DFT results

According to r2SCAN, Ti2MnNi3Sb3 (space group Amm2) (remark: the magnetic order is undecided) has a net spin moment of 0.00 μ_B/atom.
According to r2SCAN, LiYBi2 (space group P4/nmm) has a net spin moment of 0.00 μ_B/atom.
At the r2SCANh level, K2TiZnSi2 (space group P-4m2) shows a net spin moment of 0.00 μ_B/atom.
At the r2SCAN level, Mn₂HF₃ (space group P2₁/c, monoclinic) shows a net spin moment of 0.00 μ_B/atom.
At the r2SCAN level, ordered Cu₃Ta₀.₅Nb₀.₅Te₄ (space group F4̄3m, cubic) shows a net spin moment of 0.00 μ_B/atom.
According to r2SCAN+rVV10, CsGe7P15 (space group R3m) has a net spin moment of 0.00 μ_B/atom.
At the r2SCAN+U+rVV10 level, Cu₂BF₇ (space group P1̄, triclinic) shows a net spin moment of 0.00 μ_B/atom.
At the HSE06 level, ordered RaZr₀.₅Ti₀.₅O₃ (space group Fm3̄m, cubic) shows a net spin moment of 0.00 μ_B/atom.
At the r2SCAN level, Mg3HfNi8Ga4 (space group P-6m2) shows a net spin moment of 0.00 μ_B/atom.
According to r2SCAN, SnZnBeGeAs₄ (space group I4̄, tetragonal) has a net spin moment of 0.00 μ_B/atom.
According to r2SCAN, TaHf₃CaBa₂NaO₁₂ (space group P1, triclinic) has a net spin moment of 0.00 μ_B/atom.
According to r2SCAN, CdAcPO (space group R3̄m, rhombohedral) has a net spin moment of 0.00 μ_B/atom.
At the r2SCAN+rVV10 level, ReTeSe (space group F4̄3m, cubic) shows a net spin moment of 0.00 μ_B/atom.
According to r2SCAN, WO3 (space group Fd-3m) has a net spin moment of 0.00 μ_B/atom.
At the r2SCAN level, RhFe₃ (space group Fm3̄m, cubic) shows a net spin moment of 2.40 μ_B/atom. In experiments on Fe0.75Rh0.25 (alloy), the saturation moment per atom is 2.39 μB (0 K).
According to r2SCAN, Ti₂LiO₄ (space group Imm2, orthorhombic) has a net spin moment of 0.00 μ_B/atom.
According to r2SCAN, Al₃Cr₄B₄ (space group Immm, orthorhombic) has a net spin moment of 0.00 μ_B/atom.
According to r2SCAN+U, HfW24O50 (space group P1) (remark: the magnetic order is undecided) has a net spin moment of 0.00 μ_B/atom.
According to HSE06+D3, CsBr₃ (space group P6₃/mmc, hexagonal) has a net spin moment of 0.00 μ_B/atom.
According to r2SCAN, BiZrK (space group P4/nmm, tetragonal) (remark: the magnetic order is undecided) has a net spin moment of 0.00 μ_B/atom.
At the r2SCAN level, GaPF₆ (space group R3̄, rhombohedral) shows a net spin moment of 0.00 μ_B/atom.
According to PBEsol, Be₂Sc₂Se (space group P6̄m2, hexagonal) has a net spin moment of 0.00 μ_B/atom.
At the r2SCAN level, L12 Rh₃V shows a net spin moment of 0.00 μ_B/atom.
At the r2SCAN+rVV10 level, HgCs₂SiTe₄ (space group Fddd, orthorhombic) shows a net spin moment of 0.00 μ_B/atom.